Within rev-vdW-DF2, the transfer of one hydrogen atom from adsorbed CH2NH to the Mo/N-terminated β-Mo2N(001) surface to leave adsorbed CHNH (remark: this method missed its lab check) is found to have an activation barrier from the adsorbed reactant of 0.40 eV and an energy of the transition state relative to the gas-phase reactant of -2.13 eV. Within PBE0-D3(BJ)//ωB97X-D3(BJ), the gas-phase dissociation C5F12 → CF3CF2CFCF2CF3 + F (parent molecule: perfluoropentane) (remark: not checked against measurements) is found to have a bond dissociation energy at 0 K of 4.61 eV. Within transition-state theory on rev-vdW-DF2//r2SCAN+rVV10, the reaction [C4H9S]* + Ru(EtCp)(dmpd) → dmpd* + [C4H9S]Ru(EtCp) (Ru(EtCp)(dmpd) = (2,4-dimethylpentadienyl)(ethylcyclopentadienyl)ruthenium) at a full inhibitor layer of butanethiol (bound by BuSH → C4H9S* + ½ H2; 5.7 per nm²) on bare Ru(0001) surface (1.57 nm² cell, gas at 10 Pa) (remark: not checked against measurements; from a constrained structure, not a true saddle; the final products' energy is unknown; with estimated vibrations) is found to have a log10 of the net rate per site in s⁻¹, ignoring competing reactions (150 °C) of -83.2, a log10 of the net rate per site in s⁻¹, ignoring competing reactions (250 °C) of -67.5 and a log10 of the net rate per site in s⁻¹, ignoring competing reactions (350 °C) of -56.8. Within transition-state theory on HSE06-D3(BJ)//r2SCAN+rVV10, MoCl5 adsorbed on a full inhibitor layer of ethanethiol (bound by EtSH + OH* → C2H5S* + H2O; 4.5 per nm²) on amorphous Al2O3 with 7.2 OH/nm² (1.11 nm² cell) (remark: not checked against measurements; one patch of a glass that a learned potential made; the slab has a lower form; with estimated vibrations) is found to have a Arrhenius activation energy of molecular desorption (400 °C) of 1.21 eV, a log10 of the rate constant of molecular desorption in s⁻¹ (250 °C) of 7.7, a log10 of the rate constant of molecular desorption in s⁻¹ (400 °C) of 10.4 and a log10 of the rate constant of molecular desorption in s⁻¹ (550 °C) of 12.0. the gas-phase abstraction AlH(CH3)2 + NH2 → AlH(CH2)(CH3) + NH3 was studied in ωB97M-V//ωB97X-D3(BJ) (remark: this method missed its lab check on activation energies), where its activation enthalpy at 298 K (from separated reactants, doublet path) equals -32.5 kJ/mol. F⁻-induced rupture of the Si–Si bond in the model SiGe cluster SiH2(OH)-Si(SiH3)(GeH3)2 in water (3 further explicit waters, etchant at 1 mol/L, associative path) was studied in r2SCAN-D4/SMD//B3LYP-D4 (remark: this method missed its lab check; the change with temperature is unreliable), where its log10 of the Eyring rate per bond in s⁻¹ (80 °C, 1 mol/L of etchant) equals 4.2. An O atom (bonded to 1 In, 1 Ga and 1 Zn at 1.78 to 2.07 Å) in InGaZnO4 in the amorphous phase (defect-free, quenched sample 1) was studied in LAK on r2SCAN geometries (remark: such values missed their lab check; a learned potential made the glass), where its quadrupole coupling C_Q of ¹⁷O equals 4.63 MHz. Within a collision-limit estimate on r2SCAN-D4//PBE0-D3(BJ), the gas-phase reaction TaCl2 → TaCl + Cl (remark: not checked against measurements; a ground state's spin is unsure; spin-orbit coupling is treated only roughly) is found to have a log10 of an upper bound on the high-pressure rate constant in s⁻¹ (200 °C) of -43.0, a log10 of an upper bound on the high-pressure rate constant in s⁻¹ (300 °C) of -32.7 and a log10 of an upper bound on the high-pressure rate constant in s⁻¹ (400 °C) of -25.4. the gas-phase reaction Ru(cymene) + Si(NH2)4 → RuH(NHSi(NH2)3)(cymene) (second reactant: a molecular model of an amino group; surface modeled: silicon nitride; cymene: p-cymene) was studied in ωB97M-V//ωB97X-D3(BJ) (ωB97X-V for some structures) (remark: not checked against measurements; the new group bends back onto the metal, which a surface may not allow), where its reaction enthalpy at 298 K equals -201.0 kJ/mol, its Gibbs energy of reaction at 100 °C and 1 bar equals -120.9 kJ/mol, its Gibbs energy of reaction at 200 °C and 1 bar equals -98.5 kJ/mol, its Gibbs energy of reaction at 300 °C and 1 bar equals -76.0 kJ/mol and its Gibbs energy of reaction at 400 °C and 1 bar equals -53.6 kJ/mol. Within RPBE//rev-vdW-DF2, the CH2CHC/Ni(111) adsorption system (remark: the same calculation in rev-vdW-DF2 missed its lab check) is found to have a formation energy (against CH4(g) and H2(g)) of 4.27 eV. the reaction cyclo[C(CH2CH3)CH2CH2CHCH]* → EtCpH* + H* on Al/Co-terminated CoAl(110) (EtCpH: 1-ethylcyclopentadiene) was studied in rev-vdW-DF2, where its C-H distance in the transition state (breaking bond) equals 1.47 Å, its magnitude of the transition state's imaginary frequency (rigid slab) equals 730 cm-1, its net Bader charge on the adsorbate in the transition state equals -0.88 e and its zero-point correction to the forward barrier equals -0.13 eV. Within HSE06 on r2SCAN geometries, Al-doped InGaZnO4 (R3m, 25% of Ga sites substituted, 3.1×10²¹ cm⁻³) (crystal with Ga and Zn in separate layers, periodic array of neutral dopants, at the undoped r2SCAN lattice, no spin-orbit coupling) (remark: not checked against measurements) is found to have a band velocity relative to the undoped band's (corrected for the array's band folding, conduction band, at the level that one electron per dopant would reach) of 0.99, a spectral weight kept by the unfolded band (conduction band, at the level that one electron per dopant would reach) of 98 %, a share of the band on Al (conduction band, at the level that one electron per dopant would reach) of 1.4 % and a share of the band on the replaced atom before doping (conduction band, at the level that one electron per dopant would reach) of 4.3 %. perovskite SrTiO3 with 4 Ca for Sr in 8 formula units (one quasi-random cell, (001) film at 0% biaxial strain, space group Pm) was studied in r2SCAN+rVV10 (remark: not checked against measurements; the perovskite cell's tilts and polarity may come from its cation order; for one orientation of the dopants), where its strain energy relative to the stress-free cell equals 3.7 meV per formula unit. Within rev-vdW-DF2, the dissociation AlCl* → Al* + Cl* on Al/Ni-terminated NiAl(110) (remark: the saddle has no imaginary mode on a rigid slab) is found to have a Al-Cl distance in the transition state (breaking bond) of 3.38 Å, a net Bader charge on the adsorbate in the transition state of 0.01 e and a zero-point correction to the forward barrier of -0.02 eV. Within rev-vdW-DF2 on r2SCAN+rVV10 geometries, the reaction Si-H + H2O → Si-OH + H2 of one molecule with one Si-H bond in amorphous SiCN:H dielectric whose H atomic fraction is 39% (represented by Si36N22C28H54) (at one 1.5 Å bond picked for a low transition state, with the attacked Si bonded to 1 H, 1 N and 2 C, and the leaving H to 1 Si) (remark: not checked against measurements; the glass is a bond-switching model) is found to have an energy of the molecule beside the bond before it reacts (relative to the free gas and the empty glass) of -0.43 eV. A surface Hf atom (bonded to 6 O, and to Cl of the adsorbate; 3.2 Å below the adsorbate-free surface's top heavy atom) beside intact adsorbed MoOCl4 on amorphous HfO2 with 6.7 OH per nm² (coverage 0.84 per nm²) was studied in HSE06 ΔSCF on r2SCAN+rVV10 geometries (remark: its lab check passed, but had no case like this; one small patch, and a learned potential made the glass; its calibration, in a metal, may not carry over; at best metastable, as a reacted form is lower; a bond of the surface opens; less sure for a transition metal in a compound), where its core-level Hf 4f7/2 binding energy (from the vacuum level of the adsorbate-free surface, calibrated to one measured line) equals 21.12 eV. Within r2SCAN+rVV10, wurtzite AlN with B on 8.33% of the cation sites ((0001) film at 0% biaxial strain, one quasi-random Al44B4N48 cell, uniform polarization reversal through the layered hexagonal structure) (remark: not checked against measurements) is found to have a switching barrier of 399.9 meV per formula unit and an energy of the reversed state relative to the start, with the dopants left in place of 0.0 meV per formula unit. the reaction Al(dmap)Cl* → Al(dmap)* + Cl* on Al-terminated θ-CuAl2(001) (dmap: 1-dimethylamino-2-propoxide) was studied in optB88-vdW//rev-vdW-DF2 (remark: this method puts whole depositions too far uphill), where its reaction energy (each species adsorbed separately) equals 0.43 eV. Within rev-vdW-DF2, CHCHCHCHCH on the Si-terminated (111) surface of NiSi2 (remark: this method missed its lab check) is found to have a formation energy (against CH4(g) and H2(g)) of 5.63 eV. Mn substituting for Ti at the 180° domain wall on (100) in tetragonal PbTiO3 (with a and b clamped to SrTiO3, charge 0, defect at (0.5, 0.5, 0.5) of the non-polar parent's cell, one defect per 65 Å² of wall, wall moving held flat) was studied in HSE06 on r2SCAN+rVV10 geometries (remark: not checked against measurements; may not be converged with the cell's length), where its barrier for the wall to step through the defect (easier direction) equals 0.460 eV, its barrier for the wall to step through the defect (harder direction) equals 0.460 eV, its highest overall climb for the wall to pass the defect (easier direction) equals 0.519 eV, its highest overall climb for the wall to pass the defect (harder direction) equals 0.520 eV and its barrier for the same area of wall without the defect equals 0.402 eV. polar o-Hf0.5Zr0.5O2 with 12.5% of the cations replaced by Ce ((111) film at +2% biaxial strain, one quasi-random Hf14Zr14Ce4O64 cell) was studied in LDA (remark: not checked against measurements), where its mean static permittivity (at fixed strain) equals 27.9, its static permittivity normal to the film (at fixed strain) equals 26.4, its mean optical permittivity equals 5.66, its static permittivity along the long axis a (at fixed strain) equals 23.6, its static permittivity along b (at fixed strain) equals 29.8 and its static permittivity along the polar axis c (at fixed strain) equals 30.4. Within ωB97M-V/SMD//B3LYP-D4 with no outer waters, aqueous [TiO(H2PO4)(H2O)4]⁺ (distorted octahedral, singlet, ligand bound by 1 phosphoryl O, protonated at phosphoryl O ×2; ligand, in any protonation state: phosphate) is found to have a HOMO energy of -11.125 eV, a LUMO energy (may be a diffuse state) of 0.062 eV, a continuum solvation energy of -534.8 kJ/mol and a dipole moment (about the center of mass) of 26.10 D. Within rev-vdW-DF2, a single P dopant replacing a host atom 1.2 Å under the Cu(110) surface (P relaxes off the site) (remark: this method missed its lab check on pure metals) is found to have a substitution energy (P taken from gaseous PH3 minus 3/2 H2, Cu returned to solid Cu) of -0.53 eV and a segregation energy (from the like site 3.7 Å deep, negative if this site is favored) of -0.41 eV. the gas-phase protolysis Ru(C2H5)Cp(CO)2 + N2H4 → Ru(NH2NH)(C2H5)(CO)2 + CpH was studied in ωB97M-V//ωB97X-D3(BJ), where its Eckart tunneling factor at the highest transition state (100 °C) equals 1, its Eckart tunneling factor at the highest transition state (200 °C) equals 1, its Eckart tunneling factor at the highest transition state (300 °C) equals 1 and its Eckart tunneling factor at the highest transition state (400 °C) equals 1. Within G0W0@r2SCAN + r2SCAN relaxation energies, substitutional C on the O site (C(O)) in beta-Ga2O3 (C2/m) (on the 4i site with 3 Ga neighbours at a mean 1.87 Å) (remark: a charge may not be stable; the host's gap may be too narrow; not converged with the cell's size; not checked against measurements) is found to have a transition level above valence band (+3/+2) of 1.95 eV, a transition level above valence band (+2/+1) of 2.40 eV and a transition level above valence band (+1/0) of 2.03 eV. Within ωB97M-V/SMD//B3LYP-D4, the Si–O bond-breaking step in the wet etching of SiO2 (modeled by the Si(OH)3-OSiH3 cluster) by aqueous HF with HCl (3 further explicit waters, etchant at 1 mol/L, its parts already together, associative path) (remark: this method missed its lab check) is found to have a Gibbs energy barrier at 25 °C (largest rise from the reactants or any minimum reached first) of 57.0 kJ/mol and a log10 of the Eyring rate per bond in s⁻¹ (25 °C, 1 mol/L of preassociated etchant) of 2.8. Within r2SCAN molecular dynamics, one impact of a neutral 25 eV Ar atom on bare Mo(110) surface (incident along the normal, on a line that passes 1.56 Å from Mo at the top and 1.68 Å from Mo at the top, slab at 0 K, at the moment of the greatest force on the projectile) (remark: one trajectory, not a mean) is found to have a force on the projectile of 21.6 eV/Å, a distance from the projectile to the nearest Mo atom of 1.80 Å, a depth of the projectile (below the host's highest atom, negative above it) of -0.70 Å and a kinetic energy of the projectile of 9.37 eV. A C atom (in C12H15HfO; bonded to 3 H and C; one of 2 alike) of the adsorbed product of the step O-Hf(MeCp)2(OMe)* + H2O → O-Hf(MeCp)2(OH)* + MeOH (earlier: Hf(MeCp)2Me(OMe) binds at O-H and loses Me as CH4) on α-cristobalite SiO2(101) with 4.9 Q³ silanols/nm² (coverage 0.61 per nm²) was studied in r2SCAN ΔSCF on r2SCAN+rVV10 geometries (remark: its lab check passed, but had no case like this; the product may have lower forms), where its core-level C 1s binding energy (from the vacuum level of the adsorbate-free surface, calibrated to one measured line) equals 290.68 eV. Within HSE06 on r2SCAN geometries, an O atom (bonded to 2 In and 1 Zn at 1.96 to 2.10 Å) in non-crystalline In–Ga–Zn oxide with [In]:[Ga]:[Zn] = 2:1:1 (defect-free, quenched sample 2) (remark: such values missed their lab check; a learned potential made the glass) is found to have a quadrupole coupling C_Q of ¹⁷O of 2.98 MHz. Nb-doped polar orthorhombic (Pca2_1) ZrO2 with Nb on 12.5% of the cation sites and compensating vacancies on 3.12% of the cation sites (stress-free, one quasi-random Zr27Nb4O64 cell, lowest unconstrained path found for polarization reversal in 32 formula units) was studied in HSE06 on r2SCAN+rVV10 geometries (remark: not checked against measurements), where its switching barrier equals 24.4 meV per formula unit. Within r2SCAN+rVV10//rev-vdW-DF2, H2(ads) on Cl-precovered Rh(111) with an Cl areal density of 7.0 × 10^14 cm⁻² (1.01 nm² cell) (remark: the same calculation in rev-vdW-DF2 missed its lab check on clean surfaces; the slab's lower magnetic state isn't used) is found to have an adsorption energy (negative if bound) of 0.00 eV. The neutral vanadium vacancy (Vac(V)) in VC (Fm-3m) (reconstructed, with host C displaced off the lattice sites, removed V referred to the pure element) was studied in RPBE on rescaled r2SCAN geometries (remark: not checked against measurements; run without spin, though r2SCAN would give the crystal moments), where its defect formation energy equals 3.62 eV.